DFT results

With DFT-r2SCAN, we obtain for TlNbO4 (P2/c, #13) a density ρ of 7.80 g/cc, an energy relative to competing phases of -28 meV atom⁻¹ and a cohesive energy per atom of 5.35 eV/atom.
Calculations on Sn2O3 (P2_1/c, #14) with vdW-DF3-opt2 yield a magnetic moment of 0.0 μB/atom.
Calculations on MnPdO4 (P2_1/c, #14) with DFT-r2SCAN yield a density ρ of 6.36 g/cc, an energy relative to competing phases of 22 meV atom⁻¹ and a cohesive energy per atom of 4.32 eV/atom.
With TASK, we obtain for AgCuAl2Se4 (I-42m, #121) a calculated TASK lowest direct band gap minus fundamental band gap of 0.00 eV.
With DFT-r2SCAN, we obtain for Cu3ScSe3 (R-3) a high-frequency dielectric constant ε∞ (r2SCAN) of 11.73.
With HSE06, with r²SCAN's spin-orbit correction, we obtain for α-quartz-type GaAsO4 (P3121) a calculated energy gap of the photodiode's absorbing layer of 5.41 eV.
Calculations on aragonite CaCO3 (temperature: 300, mass of: Ca, mass: 87.6) with Boltzmann equation in r²SCAN, with Ca's mass set to 87.6 yield a relative coherence contribution to the lattice thermal conductivity at 300 K (BTE, r2SCAN, one element's mass changed) of 17.02 %, a 4-phonon to total scattering rate ratio τ_4ph⁻¹/τ_tot⁻¹ for heat-carrying modes with one element's mass rescaled (phonon BTE, r2SCAN, 300 K) of 18.3 %, a phonon mean free path at 50% cumulative lattice thermal conductivity at 300 K (BTE, r2SCAN, one element's mass changed) of 8.1 nm, an a-axis lattice thermal conductivity κ_lat at 300 K with mass substitution on one element (r2SCAN, phonon BTE) of 2.41 W/m·K, a phonon thermal conductivity along the b axis at T = 300 K from r²SCAN Boltzmann transport calculations with the mass of one atomic species modified of 2.22 W/m·K and a κL along c at 300 K (r2SCAN BTE, mass of one atomic species changed) of 1.98 W/m·K.
Calculations on Ga4GeSb2Te (I-42m) with DFT-HSE06 yield a BTE-calculated a-axis lattice thermal conductivity κL at T = 300 K at the HSE06 level of 13.48 W/m·K, a BTE-calculated LTC along the b axis at 300 K using HSE06 of 13.48 W/m·K, a κL,c (300 K, BTE, HSE06) of 12.01 W/m·K, a mean free path above which phonons carry half of the heat at 300 K (Boltzmann transport, HSE06) of 127.1 nm, an average lattice thermal conductivity without isotope scattering at 300 K from the Boltzmann transport equation using HSE06 of 13.28 W/m·K and a four-phonon scattering rate normalized to the total rate for heat-carrying phonons at 300 K (BTE at the HSE06 level) of 10.0 %.
With r²SCAN+U, we obtain for CuCdF4 (I4/mcm) an incompressibility of 104 GPa.
Calculations on Pd32Ga3Te9 (R3, #146) with DFT-r2SCAN yield a shear modulus of elasticity of 28 GPa and an elastic modulus of 79 GPa.
With r²SCAN+rVV10, we obtain for Sr2Cu2ZrSe5 (C2/m) a shear modulus of elasticity of 30 GPa and an elastic modulus of 76 GPa.
With a thermal average over PBEsol's bands (fitted to HSE06's), we obtain for InAlO3 (P6_3/mmc, #194) a m*h,cond (HSE06 bands) of 1.871 mₑ.
With the Boltzmann equation for a metal (on r²SCAN's electron-phonon coupling, with PBEsol's spin-orbit correction), we obtain for Th2Ge3Sb (Amm2, #38) (spin-orbit: if heavy) a phonon contribution to the electrical resistivity at 300 K at the r2SCAN level, with any spin-orbit coupling (SOC) correction included of 32.27 μΩ·cm, a phonon-limited electrical resistivity at 300 K in the lowest-resistivity direction of 22.24 μΩ·cm, a ratio of the resistivity along the least conductive direction to that along the most conductive of 4.88, an electron λ_mfp (300 K, r2SCAN, any SOC correction applied) of 7.8 nm, a r2SCAN Drude scattering time τ of electrons at 300 K, including any SOC correction of 11.5 fs and an electrical resistivity of a square nanowire 8 nm wide at 300 K (r2SCAN, with any SOC correction) of 40.1 μΩ·cm.
Calculations on ZnCN2 (R-3m, #166) with HSE06, without spin-orbit coupling yield a calculated energy gap of the photodiode's absorbing layer of 3.43 eV.
With r²SCAN+rVV10, we obtain for BaCu2As2 (I4/mmm, #139) a formation energy of -0.6 eV/atom.
With DFT-r2SCAN, we obtain for Tc7Ni9 (I4/mmm, #139) a cell volume per atom of 12 Å³ per atom.